First-principles data

amorphous InGaZnO4 of low density (5.53 g/cm³), Ga atom (neighbours O at 1.83, 1.91 and 1.95 Å; H at 1.54 Å; nearest metal Ga at 2.68 Å; 1.54 Å from the defect) at interstitial H (charge -1; as H on metal; nearest metals Ga at 1.5 Å, Ga at 2.5 Å, Ga at 2.6 Å, Zn at 3.2 Å and Ga at 3.4 Å)
functional: r²SCAN ΔSCF
remark: not checked against measurements; a learned potential made the glass; usually not the lowest form at this charge; includes a lasting rearrangement of the glass; without the cell's charged background, about 0.2 eV higher per unit of positive charge
Ga 2p core-level binding energy shift relative to the Ga average in the defect-free film: 0.19 eV

amorphous Ga2O3, Ga atom (with a share of the trapped electrons; neighbours O at 1.92, 1.95 and 1.97 Å; nearest metal Ga at 2.36 Å; 2.71 Å from the defect) at an O vacancy holding one H (charge -1; as H on metal; the missing O was bonded to 3 Ga; nearest metals Ga at 1.7 Å, Ga at 1.9 Å, Ga at 2.2 Å, Ga at 2.7 Å and Ga at 3.2 Å)
functional: r²SCAN ΔSCF
remark: not checked against measurements; a learned potential made the glass; metals trap two of the electrons, and in HSE06 such forms are almost never as stable as charge +1; without the cell's charged background, about 0.2 eV higher per unit of positive charge
Ga 2p core-level binding energy shift relative to the Ga average in the defect-free film: -0.75 eV

amorphous In-Ga-Zn-O (In:Ga:Zn = 1:3:2), Ga atom (neighbours O at 1.81, 1.82 and 1.87 Å; H at 1.65 Å; nearest metal Ga at 2.81 Å; 1.65 Å from the defect) at an O vacancy holding one H (charge +1; as H on metal; the missing O was bonded to 3 Ga; nearest metals Ga at 1.7 Å, Ga at 2.0 Å, Ga at 2.2 Å, Ga at 3.5 Å and Ga at 3.5 Å)
functional: LAK ΔSCF on r²SCAN geometries
remark: not checked against measurements; a learned potential made the glass; without the cell's charged background, about 0.2 eV higher per unit of positive charge
Ga 2p core-level binding energy shift relative to the Ga average in the defect-free film: 0.19 eV

Al2O3 on (0001)-oriented GaN, Ga atom (bonded to 3 N at 1.87 Å; 2.2 Å from the defect's centre; 1.3 Å into the GaN from the interface at the Ga face (0001) of GaN) at an O vacancy (charge +2; 0.8 Å into the amorphous Al2O3 from the interface at the Ga face (0001) of GaN) in a stack
functional: r²SCAN ΔSCF on HSE06 geometries
remark: atoms' shifts narrowly missed their lab check; one small model of the interface; the glass has partly ordered; includes a wider rearrangement of the stack
Ga 2p chemical shift relative to the same atom in the absence of the defect: 1.51 eV

zinc-blende GaP in F-43m, interstitial P, charge +1, atom: Ga with 3 P at 2.22 to 2.26 Å, 2.2 Å from the defect
functional: PBEsol ΔSCF on r²SCAN geometries
remark: such values missed their lab check, which had only other elements
Ga 2p BE shift vs. pristine crystal: 0.54 eV

bixbyite In2O3, defect pair of interstitial H and Ga incorporated on the In sublattice (H_i–Ga_In), charge +1, on the In site with 6 O at 2.13 to 2.23 Å, atom: Ga with 5 O at 1.89 to 2.09 Å, part of the defect
functional: HSE06 ΔSCF on r²SCAN geometries
remark: such values missed their lab check, which had only other elements
Ga 2p core-level shift with respect to Ga_In in the 0 charge state: 0.56 eV

amorphous In-Ga oxide (In:Ga = 1:5), Ga atom (neighbours O at 1.82, 1.87, 1.90 and 1.92 Å; nearest metal Ga at 2.80 Å; 2.12 Å from the defect) at an O vacancy (charge +2; the missing O was bonded to 3 Ga; nearest metals Ga at 1.7 Å, Ga at 2.1 Å, Ga at 2.2 Å, Ga at 2.4 Å and Ga at 3.2 Å)
functional: LAK ΔSCF on r²SCAN geometries
remark: not checked against measurements; a learned potential made the glass; without the cell's charged background, about 0.2 eV higher per unit of positive charge
Ga 2p core-level binding energy shift relative to the Ga average in the defect-free film: 0.85 eV

GaAs, F incorporated on the As sublattice (F_As), charge 0, atom: Ga with 4 As at 2.43 to 2.47 Å, 4.8 Å from the defect
functional: HSE06 ΔSCF on r²SCAN geometries
remark: such values missed their lab check, which had only other elements; one k-point can split like atoms by about 0.3 eV
Ga 2p BE shift vs. pristine crystal: -0.15 eV

wurtzite GaN in P63mc, P on N's site next to P on N's site, charge 0, atom: Ga with 2 N at 1.91 to 1.92 Å and 2 P at 2.20 Å, 2.2 Å from the defect
functional: HSE06 ΔSCF on r²SCAN geometries
remark: such values missed their lab check, which had only other elements
Ga 2p BE shift vs. pristine crystal: -0.32 eV

amorphous In-Ga mixed oxide with a molar In-to-Ga ratio of 1:1, Ga atom (neighbours O at 1.80, 1.86 and 1.89 Å; H at 1.63 Å; nearest metal Ga at 2.83 Å; 1.63 Å from the defect) at an O vacancy holding two H (charge 0; as two H on metals; the missing O was bonded to 1 In and 2 Ga; nearest metals Ga at 1.9 Å, Ga at 2.0 Å, In at 2.2 Å, In at 3.2 Å and Ga at 3.2 Å)
functional: LAK ΔSCF on r²SCAN geometries
remark: not checked against measurements; a learned potential made the glass
Ga 2p core-level binding energy shift relative to the Ga average in the defect-free film: -0.09 eV

SiO2 on polar-face GaN, Ga atom (bonded to 4 N at 1.94 to 1.97 Å; 3.4 Å from the defect's centre; 3.9 Å into the GaN from the interface at the N face (000-1) of GaN) at interstitial H (charge +1; 5.2 Å into the GaN from the interface at the N face (000-1) of GaN) in a stack
functional: HSE06 ΔSCF
remark: atoms' shifts narrowly missed their lab check; one small model of the interface
Ga 2p core-level shift (CLS) from the mean binding energy inside the GaN in the absence of the defect: 0.45 eV

amorphous In-Ga mixed oxide with a molar In-to-Ga ratio of 3:1, Ga atom (neighbours O at 1.88, 1.92, 1.94 and 2.11 Å; H at 1.67 Å; nearest metal In at 3.00 Å; 1.67 Å from the defect) at an O vacancy holding one H (charge -1; as H on metal; the missing O was bonded to 3 In and 1 Ga; nearest metals In at 2.0 Å, Ga at 2.1 Å, In at 2.5 Å, In at 3.3 Å and In at 3.6 Å)
functional: HSE06 ΔSCF on r²SCAN geometries
remark: not checked against measurements; a learned potential made the glass; it may ionize in a larger cell; metals trap two of the electrons, and in HSE06 such forms are almost never as stable as charge +1; includes a lasting rearrangement of the glass; without the cell's charged background, about 0.2 eV higher per unit of positive charge
Ga 2p core-level binding energy shift relative to the Ga average in the defect-free film: 0.16 eV